rhombohedral Zn5SSe3Te (#160); LDA (remark: doubtful: it includes the strain energy of another functional's geometry); formation energy -0.6 eV per atom